Computed values

We ran DFT-r2SCAN on L12 TiPd3 (Pm-3m) (-3% uniaxial strain along [111]) (remark: doubtful: the average over energy may be far from the value at the Fermi level itself, and can even change the other way) and found that its density of states N(E) averaged over approximately E_F ± 0.2 eV is 0.504 states/eV per atom and its average v_F is 2.323 10⁵ m/s. We ran DFT (LDA) on intermetallic YPt2Cu3 (Imm2) and found that its density of states N(E) averaged over approximately E_F ± 0.2 eV is 0.241 states/eV per atom. When the lanthanum nickel germanide La2Ni3Ge (P-6m2) (-0.5% biaxial strain parallel to (0001)) is calculated with DFT-HSE06, the density of states N(E) averaged over approximately E_F ± 0.2 eV is 0.432 states/eV per atom, the total energy per atom referenced to zero strain is 0.485 meV/atom and the average in-plane stress (σ_xx + σ_yy)/2 (tensile > 0) is -0.987 GPa. We ran vdW-DF-C09 on intermetallic SrIn2 (I4_1/amd) and found that its density of states N(E) averaged over approximately E_F ± 0.2 eV is 0.560 states/eV per atom. We ran WC on LaGaGe (P6/mmm) and found that its density of states N(E) averaged over approximately E_F ± 0.2 eV is 0.304 states/eV per atom. We ran optB86b-vdW on In2GaAsBi2 (I-4m2) and found that its density of states N(E) averaged over approximately E_F ± 0.2 eV is 0.108 states/eV per atom. We ran DFT-r2SCAN on Ca2ScO3 (Immm) and found that its density of states N(E) averaged over approximately E_F ± 0.2 eV is 0.277 states/eV per atom, its intraband plasma frequency ω_p (isotropic average) is 4.227 eV and its directionally averaged resistivity–mean free path product is 15.73 10⁻¹⁶ Ω m². We ran DFT-PBEsol on V3PtGeSi3 (P4mm) and found that its density of states N(E) averaged over approximately E_F ± 0.2 eV is 0.795 states/eV per atom. When the copper mercury lead sulfide Cu2HgPbS4 (I-42m) (at p = 3 GPa) is calculated with WC, the density of states N(E) averaged over approximately E_F ± 0.2 eV is 0.226 states/eV per atom. When intermetallic MoV5 (Cmmm) is calculated with AM05, the density of states N(E) averaged over approximately E_F ± 0.2 eV is 1.409 states/eV per atom. We ran DFT-HSE06 on CoNi3Ag2 (P2/m) (remark: doubtful: the cell isn't fully relaxed) and found that its density of states N(E) averaged over approximately E_F ± 0.2 eV is 0.289 states/eV per atom, its degree of spin polarisation around E_F is -23.06 % and its maximum atom-resolved spin moment is 2.016 μB. When ScAu4 (I4/m) (+2.4% uniaxial strain along [110], other dimensions held) is calculated with DFT (LDA), the density of states N(E) averaged over approximately E_F ± 0.2 eV is 0.295 states/eV per atom.